Calculated properties

r²SCAN gives BeZnSn2As4 (I-4) (at 600 K) an ω at 50% κph accumulation (100 nm grains) of 58 cm-1 and an ω at 90% κph accumulation (100 nm grains) of 114 cm-1.
r²SCAN gives Sc3P2 (Pnma, #62) a calculated band gap of 0.0 eV.
r2SCAN+rVV10 predicts that KTbS2 (R-3m, #166) (at a temperature of 300 K) has a median group velocity of heat-carrying phonons along the direction of highest thermal conductivity of 1.7 km s⁻¹ and a median τph (heat carriers, highest-κ direction) of 11 ps.
r2SCAN+SOC predicts that p-type transport in BaAgSeF (P4/nmm, #129) has a maximum PF/τ at 300 K with a Seebeck coefficient of at least 100 μV/K in magnitude of 5.7 ×10¹⁰ W/(m K² s).
r²SCAN predicts that Pr6Pd13Cd4 (Im-3m, #229) has a ΔHf of -0.8 eV per atom.
r²SCAN gives Hf2Ge (I4/mcm) (remark: without LO-TO splitting) a highest optical phonon frequency at Γ of 249 cm-1.
r2SCAN+SOC gives mobile electrons in Y2ZnPtO6 (P2_1/c, #14) a Seebeck coefficient α for a doping density of 1e+18/cm³ at 300 K of -644 μV K⁻¹, a Seebeck coefficient α for a doping density of 1e+19/cm³ at 300 K of -446 μV K⁻¹, a Seebeck coefficient α for a doping density of 1e+20/cm³ at 300 K of -252 μV K⁻¹ and a Seebeck coefficient α for a doping density of 1e+21/cm³ at 300 K of -91 μV K⁻¹.
r2SCAN+SOC gives mobile electrons in Ba2HfS4 (I4/mmm, #139) a Seebeck coefficient α for a doping density of 1e+18/cm³ at 600 K of -510 μV K⁻¹, a Seebeck coefficient α for a doping density of 1e+19/cm³ at 600 K of -312 μV K⁻¹ and a Seebeck coefficient α for a doping density of 1e+20/cm³ at 600 K of -119 μV K⁻¹.
r²SCAN predicts that CuH (P63mc) has a root-mean-square displacement of Cu along one axis at 298 K of 0.144 Å and a root-mean-square displacement of H along one axis at 298 K of 0.167 Å.
HSE06+SOC gives electrons in CuAlGeTe4 (I-4) a peak relaxation-time-normalized power factor at 300 K of 3.7 ×10¹⁰ W/(m K² s), a peak relaxation-time-normalized power factor at 600 K of 14 ×10¹⁰ W/(m K² s) and a peak relaxation-time-normalized power factor at 900 K of 25 ×10¹⁰ W/(m K² s).
r2SCAN+U predicts that Ba3CrSn2O9 (C2/m, #12) has a V/N of 13 Å3/atom.
r²SCAN predicts that Gd3AlVS7 (P6_3, #173) (remark: without LO-TO splitting) has a highest optical phonon frequency at Γ of 480 cm-1.
r2SCAN+U and HSE06 predicts that NiTiTaO6 (P42nm) has a max. longitudinal piezo coefficient e of 0.13 C m⁻², a piezoelectric coefficient d33 maximized over crystal orientation of 0.6 pC/N, a highest shear-mode piezoelectric charge coefficient of 1.4 pC/N, an unsigned hydrostatic piezo coefficient dh of 0.2 pC/N, a maximum g33 over all directions of 1.9 mV m/N and a maximum piezoelectric coupling k² for the thickness mode of 0.0 %.
r2SCAN+rVV10 predicts that LaAgMgTe3 (P2_1/m, #11) has a maximum phonon frequency of 229 cm-1, a highest longitudinal-optic mode frequency at the Brillouin zone centre of 228 cm-1, an average phonon frequency of 108 cm-1, a first-moment Debye temperature of 208 K, a maximum phonon gap width Δω_max of 0 cm-1 and a vibrational zero-point energy of 20.1 meV/atom.
r²SCAN gives N 1s core electrons in Ta5N6 (P6_3/mcm, #193) (reference: TiN, in space group 225) a binding energy EB (EF = 0) of 397.76 eV, a ΔBE of 0.59 eV, an initial-state core-level shift of 0.51 eV and a final-state contribution to the CLS of 0.08 eV.
r2SCAN+rVV10 predicts that Ga2Te2S (Cc, #9) has a maximum phonon frequency of 395 cm-1, a highest longitudinal-optic mode frequency at the Brillouin zone centre of 395 cm-1, an average phonon frequency of 157 cm-1, a first-moment Debye temperature of 300 K, a maximum phonon gap width Δω_max of 132 cm-1 and a vibrational zero-point energy of 29.1 meV/atom.
r2SCAN+U gives CsFe3(SeO3)2F6 (P-3m1) a constant-volume specific heat (Cv, 298 K) of 0.538 kJ/(kg K).
r²SCAN gives CaGe(PO4)2 (C2/c, #15) a phonon frequency ω of the mode with the highest Raman intensity of 402 cm-1, an area percentage of the strongest Raman peak of 34, a differential Raman cross section per unit volume of the strongest line of 73 ×10⁻⁹ per cm per sr, a spectrally integrated Raman efficiency (all bands) of 210 ×10⁻⁹ per cm per sr and an average electronic dielectric constant of 2.86.
r2SCAN+rVV10 and r2SCAN predicts that In3PS3 (Pmn21) has a peak electromechanical coupling k² of the shear thickness mode of 8.0 %, a maximum effective transverse piezoelectric coefficient e31,f of 0.35 C m⁻² and a maximum piezoelectric energy-harvesting figure of merit (FOM) of 1.5 GPa.
r2SCAN+rVV10 gives AuS (C2/m, #12) a vibrational free energy F_vib at T = 50 K of 35 meV/atom, a vibrational free energy F_vib at T = 100 K of 29 meV/atom, a vibrational free energy F_vib at T = 200 K of 7 meV/atom, a vibrational free energy F_vib at T = 298 K of -25 meV/atom, a vibrational free energy F_vib at T = 600 K of -164 meV/atom and a vibrational free energy F_vib at T = 1000 K of -408 meV/atom.
r2SCAN+SOC predicts that BaCu2SnS4 (C2, #5) (remark: The undoped crystal's own electrons and holes change the coefficient by 10 μV/K or more up to 10¹⁸ per cm³ at 900 K, and the second set's often at heavier doping and lower temperature too. Those values hang on the gap, and on giving electrons and holes the same relaxation time. r2SCAN usually makes a gap too narrow. HSE06 gives these bands a gap of 2.13 eV) has a S_undoped(900 K) of -474 μV K⁻¹.
r2SCAN+U predicts that FeCrIrO6 (P-31c, #163) (remark: may be too low, without LO-TO splitting) has a maximum phonon frequency of 707 cm-1.
r2SCAN+U+rVV10 gives NiHfCl6 (P-31c, #163) (at a temperature of 300 K) a lattice thermal conductivity (κl) along [100] of 2.9 W/m-K, a κ_lat (b axis) of 2.9 W/m-K and a phonon thermal conductivity parallel to c of 0.76 W/m-K.
r²SCAN gives La3ONS2 (C2/m, #12) (at a temperature of 300 K) a lattice thermal conductivity (κl) along [100] of 4.6 W/m-K, a κ_lat (b axis) of 7.1 W/m-K and a phonon thermal conductivity parallel to c of 3.0 W/m-K.